First-principles data

r²SCAN gives cubic RhTe<sub>2</sub> (Pa-3, No. 205) a mean density of states in a window of roughly ±0.4 eV centred on E<sub>F</sub> of 0.617 states/eV per atom.
GGA-PBEsol gives tetragonal Fe<sub>2</sub>CoPd (P4/mmm, No. 123) a mean density of states in a window of roughly ±0.4 eV centred on E<sub>F</sub> of 0.854 states/eV per atom, a spin polarization P close to the Fermi level of -60.96 % and a maximum local spin moment of 2.864 μ_B.
GGA-PBEsol predicts that cubic Laves phase YIr<sub>2</sub> has a mean density of states in a window of roughly ±0.4 eV centred on E<sub>F</sub> of 0.712 states/eV per atom.
r²SCAN gives hexagonal YNiAl (P-62m, No. 189) a mean density of states in a window of roughly ±0.4 eV centred on E<sub>F</sub> of 0.694 states/eV per atom.
revPBE gives a neutral missing copper atom in monoclinic Be<sub>3</sub>Cu (C2/m, No. 12) (supercell of 24 atoms) a mean density of states in a window of roughly ±0.4 eV centred on E<sub>F</sub> of 0.177 states/eV per atom.
SCAN predicts that Al substituting for Si (site 2 of 2) in MoSiC2 (P3m1) (1 in 8) has a mean density of states in a window of roughly ±0.4 eV centred on E<sub>F</sub> of 0.395 states/eV per atom.
GGA-PBEsol predicts that Hf4TiCrC2N4 (Amm2) has a mean density of states in a window of roughly ±0.4 eV centred on E<sub>F</sub> of 0.301 states/eV per atom, a spin polarization P close to the Fermi level of 4.47 %, a maximum local spin moment of 2.461 μ_B and an alloy formation enthalpy from the I4mm parent compounds Hf<sub>2</sub>TiCN<sub>2</sub> and Hf<sub>2</sub>CrCN<sub>2</sub> of 3.300 meV atom⁻¹.
SCAN predicts that trigonal LuSc<sub>2</sub>N<sub>3</sub> (P-3m1, No. 164) has a mean density of states in a window of roughly ±0.4 eV centred on E<sub>F</sub> of 0.020 states/eV per atom.
r²SCAN gives neutral niobium on the tantalum site in hexagonal TaNb<sub>2</sub>N<sub>3</sub> (P-6m2, No. 187) (supercell of 24 atoms) a mean density of states in a window of roughly ±0.4 eV centred on E<sub>F</sub> of 0.085 states/eV per atom.
DFT-LDA predicts that neutral interstitial carbon in 211 MAX phase Nb<sub>2</sub>AlC (supercell of 32 atoms) has a mean density of states in a window of roughly ±0.4 eV centred on E<sub>F</sub> of 0.385 states/eV per atom.
GGA-PBE gives a neutral missing silicon atom (site 1 of 3) in orthorhombic ordered Zr<sub>0.25</sub>Ti<sub>0.75</sub>Si<sub>2</sub> (C222, No. 21) (supercell of 24 atoms) a mean density of states in a window of roughly ±0.4 eV centred on E<sub>F</sub> of 0.521 states/eV per atom.
GGA-PBEsol gives a neutral missing platinum atom in cubic Mo<sub>6</sub>PtAl (Pm-3, No. 200) (supercell of 32 atoms) a mean density of states in a window of roughly ±0.4 eV centred on E<sub>F</sub> of 0.748 states/eV per atom.
PW91 predicts that tetragonal ordered NiGa<sub>0.5</sub>Al<sub>0.5</sub> (P4/mmm, No. 123) has a mean density of states in a window of roughly ±0.4 eV centred on E<sub>F</sub> of 0.444 states/eV per atom.
GGA-PBE gives a neutral missing rhodium atom in cubic RhAl<sub>3</sub> (Pm-3m, No. 221) (supercell of 32 atoms) a mean density of states in a window of roughly ±0.4 eV centred on E<sub>F</sub> of 0.330 states/eV per atom.
optB88-vdW predicts that a neutral missing selenium atom (site 1 of 4) in trigonal NbMoS<sub>2</sub>Se<sub>2</sub> (P3m1, No. 156) (supercell of 36 atoms) has a mean density of states in a window of roughly ±0.4 eV centred on E<sub>F</sub> of 0.455 states/eV per atom.
GGA-PBE predicts that gallium incorporated on the silicon sublattice (site 2 of 2) in rhombohedral Si<sub>4</sub>Ge<sub>3</sub>C (R3m, No. 160) (+3% biaxial strain in the (111) plane, 1/16 doping) (remark: doubtful) has a mean density of states in a window of roughly ±0.4 eV centred on E<sub>F</sub> of 0.174 states/eV per atom.